Formula & Space group & System & Theory & Surface energy [J/m2] \\
\hline
Sc4Ni3Zn & P4/mmm & (101) surface, ending in half a plane of Ni over 2 Sc & r2SCAN meta-GGA & 1.5 \\
Ag₂HgSiSe₄ (001) & No. 121 & top layer half a layer of Ag, then 2 Se & r2SCAN+rVV10 & 0.3 \\
intermetallic SrAu₂InAl (100) & No. 129 & top layer SrAu₂InAl, then SrAu₂InAl & r2SCAN meta-GGA & 0.8 \\
double perovskite La₂ZnRhO₆ (010) & - & top layer 2 O, then La & r2SCAN meta-GGA & 1.3 \\
BaPtGe (barium platinum germanide) & No. 198 & (100) surface plane, top layer Ge, then Ba & r2SCAN meta-GGA & 1.0 \\
TlCu₄Se₃ (thallium copper selenide) & No. 123 & (102) surface plane, top layer Cu, then Cu and Se & r2SCAN meta-GGA & 0.2 \\
Sr3Zn2In4 & C2/m & (010) surface, ending in Sr3Zn2In4 over Sr3Zn2In4 & r2SCAN meta-GGA & 0.9 \\
AgC₆F₅ (pentafluorophenylsilver) & No. 63 & (110) surface plane, top layer F, then F, C, CF and C & r2SCAN+rVV10 & 0.2 \\
laffittite (AgHgAsS₃) & - & (010) surface plane, top layer S, then Hg & r2SCAN meta-GGA & 0.2 \\
SrSi2 & P4332 & (110) surface, ending in half a plane of Sr over SrSi2 & r2SCAN meta-GGA & 0.8 \\
TlBi₂Cl₇ (thallium bismuth chloride) & No. 2 & (101̄) surface plane, top layer Cl, then Cl and 3 Cl & r2SCAN+rVV10 & 0.2 \\
Ba2FeO4 & P21/c & (001) surface, ending in Ba over O & r2SCAN+U & 0.6 \\
KLi₂BO₃ (010) & No. 62 & top layer Li, then O & r2SCAN meta-GGA & 0.5 \\
AgFe(SO₄)₂ (110) & No. 12 & top layer O, then S and O & r2SCAN+U & 0.6 \\
Pd7P3 & R-3 & (11-20) surface, ending in 2 Pd over P & r2SCAN meta-GGA & 1.1 \\
intermetallic TbTc₂ (0001) & No. 194 & top layer half a layer of Tc, then Tb & r2SCAN meta-GGA & 1.8 \\
D022 NbPd₃ (101) & No. 139 & top layer half a layer of Pd, then Pd and Nb & r2SCAN meta-GGA & 2.3 \\
Hf₆C₅ (hafnium carbide) & No. 12 & (101̄) surface plane, top layer Hf₆C₅, then Hf₆C₅ & r2SCAN meta-GGA & 2.0 \\
orthorhombic PZO (010) & - & top layer half a layer of O, then O & r2SCAN meta-GGA & 1.0 \\
Ta₂C (tantalum hemicarbide) & No. 62 & (100) surface plane, top layer Ta, then C & r2SCAN meta-GGA & 3.9 \\
ordered Mg₀.₂₅Cd₀.₇₅Te (100) & No. 215 & top layer half a layer of Cd, then 2 Te & r2SCAN+rVV10 & 0.5 \\
CrVMoO₇ (chromium vanadium molybdenum oxide) & No. 2 & (011) surface plane, top layer O, then O, V and O & r2SCAN+U & 0.7 \\
intermetallic MoAl₅ (112̄0) & No. 182 & top layer 3 Al, then Mo₂Al₄ & r2SCAN meta-GGA & 1.5 \\
LaSb₂ (lanthanum diantimonide) & No. 64 & (001) surface plane, top layer Sb, then La & r2SCAN+rVV10 & 1.0 \\
LiSiB6 & Cmce & (110) surface, ending in B over B and LiSiB4 & r2SCAN meta-GGA & 2.5 \\
AuSc3O6 & P-1 & (1-10) surface, ending in half a plane of O over O & r2SCAN meta-GGA & 1.1 \\
Ba₃CoNb₂O₉ (barium cobalt niobate) & No. 164 & (011̄2) surface plane, top layer half a layer of O, then BaNbO & r2SCAN+U & 0.9 \\
Li₃Ba₂TaN₄ (lithium barium tantalum nitride) & No. 15 & (100) surface plane, top layer Li, then Ba & r2SCAN meta-GGA & 0.9 \\
Sr4(CN2)N2 & Pnma & (001) surface, ending in Sr over Sr and N & r2SCAN meta-GGA & 0.6 \\
GdCuO₂ (gadolinium copper oxide) & No. 194 & (101̄1) surface plane, top layer half a layer of Gd, then O & r2SCAN meta-GGA & 1.1 \\
NaZn13-type LaCu₁₃ (100) & - & top layer half a layer of La, then 2 Cu & r2SCAN meta-GGA & 1.5 \\
intermetallic HfNiPtCu (112) & No. 119 & top layer HfNiPtCu, then HfNiPtCu & r2SCAN meta-GGA & 2.0 \\